DFT results

Formula; Symmetry; Case; Theory; Remark; Result
formation of C* and OH* from CH* and O* on the Rh(111) facet; -; -; harmonic transition-state theory on optB88-vdW//rev-vdW-DF2; the same calculation in rev-vdW-DF2 missed its lab check on barriers; "log10 of the forward rate constant in site⁻¹ s⁻¹ at 200 °C and unit coverages -5.9; log10 of the forward rate constant in site⁻¹ s⁻¹ at 300 °C and unit coverages -2.5; log10 of the forward rate constant in site⁻¹ s⁻¹ at 400 °C and unit coverages -0.1; lg(k_rev/s⁻¹) at 300 °C, site-normalised, unit coverages 2.4"
SiH2I2* dissociation to SiH2I* + I* over Ti-precovered (17.6 nm⁻²), Si-terminated C54-TiSi2(111); -; 1.36 nm² of surface per periodic cell; RPBE//rev-vdW-DF2; "no saddle, as the path falls straight to the products; a reactant or product has no intact minimum; further bonds break past the saddle"; apparent activation energy along the proposed path, relative to the reactant in the gas phase -3.72 eV
rhombohedral Sc7Cl12; #148; -; rev-vdW-DF2; "not checked against measurements; has imaginary modes; open d shells are described poorly without a U"; formation energy per atom -1.97 eV per atom
the gas-phase ion-pair formation e⁻ + GaFCl2 → GaFCl⁺ + Cl⁻ + e⁻; -; -; B2GP-PLYP-D3(BJ)//ωB97X-D3(BJ); not checked against measurements; 0 K thermochemical limit for the reaction 9.19 eV
sublimation Al2(C4H7O3)2(Me)4(s) → Al2(C4H7O3)2(Me)4(g) (C4H7O3 has SMILES COC(=O)C(C)[O-]); -; molecular crystal, SG P21/c, 2 f.u./primitive cell, hypothetical packing modeled on the Ga analog; rev-vdW-DF2; "this method missed its lab check on differences between like compounds; probably too high, as the crystal has no thermal expansion or disorder"; sublimation entropy ΔS_sub at 298 K and 1 bar 277 J/(mol K)
gas-phase reaction BH2(NEtMe) → BH + HNEtMe; -; -; ωB97M-V//PBE0-D3(BJ); not checked against measurements; "298 K reaction enthalpy 507.6 kJ/mol; reaction Gibbs energy, Δ_rG, at T = 298 K and p = 1 bar 463 kJ/mol; reaction Gibbs energy, Δ_rG, at T = 500 K and p = 1 bar 432 kJ/mol; reaction Gibbs energy, Δ_rG, at T = 700 K and p = 1 bar 401 kJ/mol"
O-site N dopant in amorphous InGaZnO (In/Ga/Zn = 1/3/2); -; O site originally coordinated by Ga (1.84 Å), Zn (1.89 Å) and In (2.16 Å), E_F at the CBM, referenced to ½N2 and ½O2; DD-PBE0; "a learned potential made the glass; not checked against measurements, and a related check on crystals missed; a single hole may be bound too weakly; one site in one model; may include the glass's own relaxation"; defect formation energy, q = 0 4.47 eV
a single W adatom on Cu(110); -; -; r²SCAN+rVV10; "this method missed its lab check on metal adatoms; the adatom is metastable, as it's lower once it enters or rearranges the surface; functionals disagree on its spin"; E_ad, free-atom reference (negative for exothermic adsorption) -4.053 eV
amorphous TiO2 surface bearing 4.1 OH groups per nm²; -; "HfCl4 adsorbed on a full inhibitor layer of (dimethylamino)trimethylsilane (bound by SiMe3(NMe2) + H* → SiC3H9* + C2H7N; 3.4 per nm²), less one molecule per cell,, lateral cell area 1.46 nm², under 10 Pa of gas"; transition-state theory on rev-vdW-DF2//r²SCAN+rVV10; "not checked against measurements; one patch of a glass that a learned potential made; with estimated vibrations"; log10 θ_eq of the intact molecule at 250 °C, neglecting reactions -1.5
the reaction Ta(CH3NCH2)* → Ta* + CH3NCH2* on Al-terminated Al3Ta(110); -; -; harmonic transition-state theory on rev-vdW-DF2; this method missed its lab check on barriers; "lg(k_fwd/s⁻¹) at 200 °C -3.2; lg(k_fwd/s⁻¹) at 300 °C -0.2; lg(k_fwd/s⁻¹) at 400 °C 1.9; lg(k_rev/s⁻¹) at 300 °C, site-normalised, unit coverages 9.6"
one added water molecule (whole or as two hydroxyls) in amorphous In-Zn oxide (In:Zn = 1:3); -; at a site beside a void where it rests at charge 0 as two hydroxyls, with O bonded to Zn at 2.01 Å, Zn at 2.04 Å, Zn at 2.06 Å, and O bonded to Zn at 2.04 Å, Zn at 2.08 Å, Zn at 2.09 Å, Fermi level at the conduction band minimum, against water vapour; HSE; "a learned potential made the glass; not checked against measurements, and a related check on crystals missed; without dispersion; one site in one model"; defect formation energy, q = 0 -1.33 eV
the reaction CH2NH* → CH2* + NH* on Al/Ni-terminated NiAl(110); -; -; RPBE//rev-vdW-DF2; -; "intrinsic activation energy of the surface step, from the adsorbed reactant 1.06 eV; energy of the activated complex relative to the reactant in the gas phase 0.69 eV"
cubic W (tungsten); #229; substitutional Zr (W site) at the 1/2⟨111⟩ dislocation of screw character, b = 1/2⟨111⟩, line direction ⟨111⟩, defect spacing of 8.2 Å along the line; GGA-PBEsol; the same calculation in r2SCAN missed its lab check; defect–dislocation binding energy, positive for attraction 0.12 eV
elementary step SiH4* → SiH3* + H* on F-covered Mo(110) with 10.7 preadsorbed F atoms per nm²; -; 1.12 nm² of surface per periodic cell; rev-vdW-DF2; "the layer has a lower arrangement that the search missed; the layer rearranges into a higher form than its reference, and a lower one may exist"; "length of the breaking Si-H bond in the transition state 2.01 Å; imaginary frequency of the transition state (magnitude, rigid slab) 325 cm-1; q_Bader(ads) at the TS -0.39 e"
interstitial F at the (101) twin boundary in MnP-type NiSi; -; 0.99 solute atoms per nm²; r²SCAN; "not checked against measurements; a lower structure may exist"; E_seg at the most stable site vs. the same site type in bulk NiSi (negative if bound) -2.00 eV
isolated B⁰–Rh⁰ atom pair; -; for the lowest-energy unrestricted determinant found; scalar-relativistic r²SCAN; -; "net number of unpaired electrons at 0.125 Å 2; net number of unpaired electrons at 0.15 Å 2; net number of unpaired electrons at 0.2 Å 2; net number of unpaired electrons at 0.25 Å 0.00; net number of unpaired electrons at 0.3 Å 0.00; net number of unpaired electrons at 0.35 Å 0.00"
gaseous HfCl2; -; name: hafnium dichloride; ωB97X-D3(BJ); -; "q_Hirshfeld(Hf) 0.45 e; q_Hirshfeld per Cl atom -0.22 e"
H-passivated Si(100)-2×1 with each dimer atom bonded to one H; -; "reaction Si-H* + Ru(dmpd)2 → Si-Ru(dmpd)* + Hdmpd (with further changes of bonds; Ru(dmpd)2 = bis(2,4-dimethylpentadienyl)ruthenium), cell footprint 1.18 nm²"; optB88-vdW//r²SCAN+rVV10; "r2SCAN+rVV10 missed its lab check on barriers; a lower path may exist; crowded by its periodic images; the saddle may be that of another motion"; "reaction barrier from the adsorbed state 1.20 eV; ΔE‡ relative to the separated reactants 0.40 eV"
polar orthorhombic (Pca21) HfO2 with Si on 6.25% of the cation sites; -; +1% biaxially strained (001) film, disorder represented by a single Hf30Si2O64 SQS, concerted polarization flip via Pbcm as the oxygens pass between cations from one side of their plane to the other; GGA-PBEsol; "the same calculation in r2SCAN+rVV10 missed its lab check; the polar phase is strongly distorted; real films switch at far lower fields"; "ideal coercive field from the steepest point of the switching energy profile, forward 21.7 MV/cm; intrinsic coercive field for backward switching, from the steepest slope of the energy path 22.5 MV/cm"
thermal ALD of Mo3Si on Si-terminated Mo3Si(110) from MoI4, then Si2Cl6, then H2; -; doses: 10 Pa for 2 s then 100 Pa for 10 s then 100 Pa for 10 s, with 5 s purges; a mean-field microkinetic model on rev-vdW-DF2 (worse than guessing on published processes); "this model missed its lab check; growth from the precursor alone may be false; no growth of Mo3Si, with solid MoI2 favoured; that may be false, as this functional puts deposition too far uphill; not yet steady"; "net Mo growth per cycle at 100 °C 0.022 atoms/nm²; net Si growth per cycle at 100 °C 0.00 atoms/nm²"
tetragonal (P42/nmc) Hf0.5Zr0.5O2 doped with 6.25 at.% Ge (cation basis); -; film constrained in plane to the (111) net of the polar phase, biaxially strained by +3%, own lowest-energy orientation, alloy modeled by one Hf15Zr15Ge2O64 SQS; HSE06 on r²SCAN+rVV10 geometries; "not checked against measurements; the tetragonal cell is distorted, and is tetragonal only on average"; calculated band gap (counting any defect levels) 5.83 eV
isolated He⁰–Cu⁰ atom pair; -; for the lowest-energy unrestricted determinant found; scalar-relativistic r²SCAN; -; "net number of unpaired electrons at 2 Å 1; net number of unpaired electrons at 2.2 Å 1; net number of unpaired electrons at 2.4 Å 1; net number of unpaired electrons at 2.6 Å 1; net number of unpaired electrons at 2.8 Å 1"
orthorhombic WPt2; #71; structure optimized with r2SCAN, axes chosen so that c > b > a; r²SCAN + Boltzmann transport with a constant mean free path; "this method missed its lab check; so anisotropic that a polycrystal's value can lie far from the mean"; "weak-field ordinary Hall coefficient at 295 K with the magnetic field along the a axis 2.38 ×10⁻¹⁰ m³/C; ordinary Hall coefficient R_0 at 295 K in a weak field parallel to b (negative for electron-like carriers) 0.108 ×10⁻¹⁰ m³/C; normal Hall coefficient at 295 K in a weak magnetic field parallel to c (negative for n-type conduction) 1.59 ×10⁻¹⁰ m³/C; ordinary R_H at 295 K (low-field limit, directional average, negative if electron-like) 1.36 ×10⁻¹⁰ m³/C"
AlMe2Cl adsorbed on amorphous SiO2 with 4.1 Si-CH3 per nm²; -; non-dissociative adsorption, θ = 0.69 nm⁻²; RPA+rSE@PBEsol//r²SCAN+rVV10; "not checked against measurements; one small patch, and a learned potential made the glass; counts from the monomer, though the vapour can be largely dimers"; E_ads (negative for stable adsorption) -0.94 eV
corundum (aluminum oxide); -; Rh dopant on an Al site (RhAl), total spin moment of 0 μB in the 0 charge state and 1 μB in the -1 charge state; DD-r²SCAN; such values missed their lab check; "emission FWHM at 0 K for electron capture in charge state 0 0.81 eV; free-to-bound emission linewidth at 0 K (hole capture in charge state -1) 0.80 eV"
free-standing (100) slab of polar orthorhombic (Pca21) Hf0.5Zr0.5O2 with 6 cation layers; -; polar axis along c, alternating Hf and Zr planes, 4 H2O adsorbed per 26 Å² surface cell on each side; r²SCAN+rVV10; not checked against measurements; "avg. O bond length (O CN = 3, positive polar face) 2.13 Å; ⟨q_Bader⟩ of O_3c at the positive polar surface -1.34 e; avg. OH–cation bond length (OH bound to 1 cation, positive polar face) 2.14 Å; average Bader charge of OH coordinated to 1 cation on the positively polarized surface -0.70 e; mean metal–OH distance for OH bonded to 2 metal atoms at the positive polar face 2.13 Å; mean atoms-in-molecules (AIM) charge of OH shared by 2 cations on the positively poled face -0.67 e"
a 5-layer stack of MoS2 in AbA CaC AcA CaC AcA stacking; -; sites lettered from the bottom, anions in capitals; r²SCAN+rVV10; not checked against measurements; "conduction-band minimum (CBM) located 0.53 of the way from Γ to K, measured from the upper-surface vacuum level -4.421 eV; CBM weight on layer 1 from the bottom 4 %; CBM weight on layer 2 from the bottom 21 %; CBM weight on layer 3 from the bottom 35 %; CBM weight on layer 4 from the bottom 29 %; CBM weight on layer 5 from the bottom 10 %"
polar orthorhombic (Pca21) ZrO2 with Ba on 3.12% of the cation sites and compensating vacancies on 1.56% of the O sites; -; clamped to the polar phase's (001) plane at +2% biaxial strain, in its own lowest orientation, one quasi-random Zr31BaO63 cell; LDA; not checked against measurements; ΔE vs. polar Pca21 film -14.3 meV per formula unit
reaction Si(OH)(CH3)3 + H2O → CH4 + Si(OH)2(CH3)2 in aqueous solution; -; non-ionized species at 1 mol·L⁻¹ in pure water, solvent not modeled explicitly; PBE0-D3(BJ)/SMD//B3LYP-D4; checked against only a few measurements; Δ_rG(25 °C) -99.4 kJ/mol
monoclinic hafnia; -; Be dopant on a Hf site (BeHf), charge -2, C1 symmetry, local vibrational mode: the 2nd highest of 2; HSE06 at r²SCAN's lattice; "its lab check passed, but had no case like this; may lie within the host's longitudinal optical band"; harmonic vibrational frequency 879 cm-1
the (100) twin boundary in monoclinic ZrO2; -; -; r²SCAN; not checked against measurements; "grain boundary energy 0.066 J/m^2; excess volume per unit area 0.01 Å"
W substituting for Ga near the a-HfO2/a-InGaZnO4 interface; -; 2.8 Å into the a-InGaZnO4 from interface 1; TASK; "one site in one model; shallow levels aren't counted"; "thermodynamically stable charge state with E_F at the valence band maximum of amorphous InGaZnO4 3 e; thermodynamically stable charge state for E_F at the a-InGaZnO4 CBM 1 e"